Calculated properties

Within r²SCAN + SOC, hole-type charge carriers in tetragonal Ga₄Sb₃As in I-42m, #121 (remark: The undoped crystal's own electrons and holes change the coefficient by 10 μV/K or more up to 10¹⁸ per cm³ at 600 K and up to 10¹⁹ at 900 K, and the second set's often at heavier doping and lower temperature too. Those values, of which some even have their sign reversed, hang on the gap, and on giving electrons and holes the same relaxation time. r2SCAN usually makes a gap too narrow. HSE06 gives these bands a gap of 0.73 eV) is found to have a Seebeck coefficient (1e+18 cm⁻³ doping, 600 K) of 268 μV K⁻¹, a Seebeck coefficient (1e+19 cm⁻³ doping, 600 K) of 300 μV K⁻¹, a Seebeck coefficient (1e+20 cm⁻³ doping, 600 K) of 137 μV K⁻¹ and a Seebeck coefficient (1e+21 cm⁻³ doping, 600 K) of 55 μV K⁻¹.
Within r²SCAN + SOC, hole-type charge carriers in orthorhombic Cu₂CdSnTe₂Se₂ in Fmm2, #42 (remark: The undoped crystal's own electrons and holes change the coefficient by 10 μV/K or more up to 10¹⁹ per cm³ at 300 K, up to 10²⁰ at 600 K and up to 10²⁰ at 900 K, and the second set's often at heavier doping and lower temperature too. Those values, of which some even have their sign reversed, hang on the overlap, and on giving electrons and holes the same relaxation time. r2SCAN can close a real gap. HSE06 gives these bands a gap of 0.39 eV) is found to have a Seebeck coefficient (1e+18 cm⁻³ doping, 600 K) of -32 μV K⁻¹, a Seebeck coefficient (1e+19 cm⁻³ doping, 600 K) of -5 μV K⁻¹, a Seebeck coefficient (1e+20 cm⁻³ doping, 600 K) of 133 μV K⁻¹ and a Seebeck coefficient (1e+21 cm⁻³ doping, 600 K) of 93 μV K⁻¹.
Hole-type charge carriers in triclinic HgTeO₃ in P-1, #2 was studied in HSE06 + SOC, where its Seebeck coefficient (1e+18 cm⁻³ doping, 600 K) equals 701 μV K⁻¹, its Seebeck coefficient (1e+19 cm⁻³ doping, 600 K) equals 503 μV K⁻¹, its Seebeck coefficient (1e+20 cm⁻³ doping, 600 K) equals 307 μV K⁻¹ and its Seebeck coefficient (1e+21 cm⁻³ doping, 600 K) equals 131 μV K⁻¹.
Hole-type charge carriers in rhombohedral SrMg(SO₄)₂ in R-3, #148 was studied in r²SCAN + SOC (remark: The holes are so heavy that they may hop rather than move in bands, which the calculation assumes), where its Seebeck coefficient (1e+18 cm⁻³ doping, 600 K) equals 889 μV K⁻¹, its Seebeck coefficient (1e+19 cm⁻³ doping, 600 K) equals 691 μV K⁻¹, its Seebeck coefficient (1e+20 cm⁻³ doping, 600 K) equals 493 μV K⁻¹ and its Seebeck coefficient (1e+21 cm⁻³ doping, 600 K) equals 296 μV K⁻¹.
Within HSE06 + SOC, hole-type charge carriers in orthorhombic Ba₂SiO₄ is found to have a Seebeck coefficient (1e+18 cm⁻³ doping, 600 K) of 808 μV K⁻¹, a Seebeck coefficient (1e+19 cm⁻³ doping, 600 K) of 610 μV K⁻¹, a Seebeck coefficient (1e+20 cm⁻³ doping, 600 K) of 411 μV K⁻¹ and a Seebeck coefficient (1e+21 cm⁻³ doping, 600 K) of 212 μV K⁻¹.
Within HSE06 + SOC, free carriers (electrons) in orthorhombic CaSn₄Se₅ (calcium tin selenide) in Immm, #71 is found to have a Seebeck coefficient (1e+18 cm⁻³ doping, 600 K) of -55 μV K⁻¹, a Seebeck coefficient (1e+19 cm⁻³ doping, 600 K) of -288 μV K⁻¹, a Seebeck coefficient (1e+20 cm⁻³ doping, 600 K) of -149 μV K⁻¹ and a Seebeck coefficient (1e+21 cm⁻³ doping, 600 K) of -59 μV K⁻¹.
Within r²SCAN + SOC, hole-type charge carriers in hexagonal BaGeTeO₆ in P-6c2, #188 is found to have a Seebeck coefficient (1e+18 cm⁻³ doping, 600 K) of 789 μV K⁻¹, a Seebeck coefficient (1e+19 cm⁻³ doping, 600 K) of 591 μV K⁻¹, a Seebeck coefficient (1e+20 cm⁻³ doping, 600 K) of 394 μV K⁻¹ and a Seebeck coefficient (1e+21 cm⁻³ doping, 600 K) of 205 μV K⁻¹.
Electrons in Sb2TeS5 in Cmcm was studied in HSE06 + SOC, where its Seebeck coefficient (1e+18 cm⁻³ doping, 600 K) equals -523 μV K⁻¹, its Seebeck coefficient (1e+19 cm⁻³ doping, 600 K) equals -340 μV K⁻¹, its Seebeck coefficient (1e+20 cm⁻³ doping, 600 K) equals -155 μV K⁻¹ and its Seebeck coefficient (1e+21 cm⁻³ doping, 600 K) equals -10 μV K⁻¹.
Within r²SCAN + SOC, free carriers (electrons) in orthorhombic Ca₂ZnO₃ (calcium zinc oxide) in Cmc2₁, #36 is found to have a Seebeck coefficient (1e+18 cm⁻³ doping, 600 K) of -473 μV K⁻¹, a Seebeck coefficient (1e+19 cm⁻³ doping, 600 K) of -278 μV K⁻¹ and a Seebeck coefficient (1e+20 cm⁻³ doping, 600 K) of -110 μV K⁻¹.
Within HSE06 + SOC, electrons in LaOBr in P4/nmm is found to have a Seebeck coefficient (1e+18 cm⁻³ doping, 600 K) of -522 μV K⁻¹, a Seebeck coefficient (1e+19 cm⁻³ doping, 600 K) of -326 μV K⁻¹ and a Seebeck coefficient (1e+20 cm⁻³ doping, 600 K) of -147 μV K⁻¹.
Within r²SCAN + SOC, electrons in Bi2O2S in P-3m1 is found to have a Seebeck coefficient (1e+18 cm⁻³ doping, 600 K) of -632 μV K⁻¹, a Seebeck coefficient (1e+19 cm⁻³ doping, 600 K) of -438 μV K⁻¹, a Seebeck coefficient (1e+20 cm⁻³ doping, 600 K) of -268 μV K⁻¹ and a Seebeck coefficient (1e+21 cm⁻³ doping, 600 K) of -127 μV K⁻¹.
Hole-type charge carriers in triclinic Ag₉GaS₆ (silver gallium sulfide) in P1, #1 was studied in HSE06 + SOC, where its Seebeck coefficient (1e+18 cm⁻³ doping, 600 K) equals 667 μV K⁻¹, its Seebeck coefficient (1e+19 cm⁻³ doping, 600 K) equals 470 μV K⁻¹, its Seebeck coefficient (1e+20 cm⁻³ doping, 600 K) equals 277 μV K⁻¹ and its Seebeck coefficient (1e+21 cm⁻³ doping, 600 K) equals 119 μV K⁻¹.
Hole-type charge carriers in rhombohedral BaPtF (barium platinum fluoride) in R-3m, #166 was studied in HSE06 + SOC, where its Seebeck coefficient (1e+18 cm⁻³ doping, 600 K) equals 732 μV K⁻¹, its Seebeck coefficient (1e+19 cm⁻³ doping, 600 K) equals 558 μV K⁻¹, its Seebeck coefficient (1e+20 cm⁻³ doping, 600 K) equals 360 μV K⁻¹ and its Seebeck coefficient (1e+21 cm⁻³ doping, 600 K) equals 161 μV K⁻¹.
Within HSE06 + SOC, free carriers (electrons) in rhombohedral Sr₆CdSn(BO₃)₆ in R-3, #148 is found to have a Seebeck coefficient (1e+18 cm⁻³ doping, 600 K) of -510 μV K⁻¹, a Seebeck coefficient (1e+19 cm⁻³ doping, 600 K) of -314 μV K⁻¹ and a Seebeck coefficient (1e+20 cm⁻³ doping, 600 K) of -136 μV K⁻¹.
Hole-type charge carriers in cubic Ca₆Si₂O in Fm-3m, #225 was studied in HSE06 + SOC, where its Seebeck coefficient (1e+18 cm⁻³ doping, 600 K) equals 640 μV K⁻¹, its Seebeck coefficient (1e+19 cm⁻³ doping, 600 K) equals 545 μV K⁻¹, its Seebeck coefficient (1e+20 cm⁻³ doping, 600 K) equals 349 μV K⁻¹ and its Seebeck coefficient (1e+21 cm⁻³ doping, 600 K) equals 164 μV K⁻¹.
Within r²SCAN + SOC, electrons in SrTiGeO5 in P21/c is found to have a Seebeck coefficient (1e+18 cm⁻³ doping, 600 K) of -694 μV K⁻¹, a Seebeck coefficient (1e+19 cm⁻³ doping, 600 K) of -496 μV K⁻¹, a Seebeck coefficient (1e+20 cm⁻³ doping, 600 K) of -304 μV K⁻¹ and a Seebeck coefficient (1e+21 cm⁻³ doping, 600 K) of -141 μV K⁻¹.